Computed values

Q: What does PET-MAD-S 1.6 (machine-learned potential) give for BaYSe2F in #123 (biaxially strained by -2% in the (001) plane)?
A: The energy relative to the unstrained cell is 10.68 meV/atom and the mean in-plane stress, positive in tension is -3.240 GPa.

Q: What does HISS give for ordered In0.5Al0.5TiSb2 in #160?
A: The magnetic moment is 0.3 μB per atom.

Task: estimate the PET-OMat-S (machine-learned potential) result for ordered Cd0.25Hg0.25Zn0.5Te in #38.
Answer: volume 33 Å³ per atom

Task: estimate the mBJ result for ordered Ga0.8Al0.2As in #82.
Answer: hole mass (harmonic mean over directions) 0.206 m_e

Task: estimate the PET-OMAD-S+D3(BJ) (machine-learned potential) result for Al3BN2P2 in P-4m2.
Answer: elastic constant C44 105.1 GPa, Poisson's ratio (Hill average) 0.294, Vickers hardness (empirical estimate) 10.89 GPa, longitudinal speed of sound in a polycrystal 9.071 km/s, transverse speed of sound in a polycrystal 4.896 km/s and elastic Debye temperature 700.4 K

Q: What does PET-OMat-S (machine-learned potential) give for AuCrS2 in #166 ((10-10) biaxial strain, ε_∥ = +2%, ε_⊥ = 0)?
A: The highest zone-centre vibration of the computed cell is 376.1 cm⁻¹, the energy relative to the unstrained cell is 11.87 meV/atom and the mean in-plane stress, positive in tension is 4.676 GPa.

Task: estimate the mBEEF result for Fe2CrCSn in #123 (+1.5% uniaxial strain parallel to [001]).
Answer: density of states within about 0.2 eV of the Fermi level 0.671 states/eV per atom, spin polarisation near the Fermi level -19.40 %, largest spin moment on one atom 2.667 μB, energy relative to the unstrained cell 1.945 meV/atom and uniaxial stress, positive in tension 3.216 GPa

Task: estimate the HSE06 result for MoPt2 in #71 (-2% uniaxial strain parallel to [010]) (remark: without LO-TO splitting).
Answer: highest zone-center phonon 190 cm⁻¹

Task: estimate the GFN1-xTB (tight binding) result for Be3ZnSeTe3 in #6 (biaxially strained by +2% in the (100) plane).
Answer: volume 23 Å³ per atom

Task: estimate the BLYP result for Sc2HfCu2 in #164.
Answer: volume 20 Å³ per atom

Task: estimate the MS2 result for TaNbMoAu in #216.
Answer: volume 17 Å³ per atom

Q: What does LAK give for ScRu3C in #221?
A: The density of states within about 0.2 eV of the Fermi level is 0.453 states/eV per atom.